First-principles data

Q: What does ωB97X-D3(BJ) give for gaseous SbCl2(OtBu) (name: (tert-butoxo)dichloroantimony)?
A: The Sb-Cl distance (center to ligand) is 2.342 Å, the Sb-O distance is 1.907 Å, the Cl-Sb-Cl angle is 96 degrees, the smallest Cl-Sb-O angle is 101 degrees and the largest Cl-Sb-O angle is 102 degrees.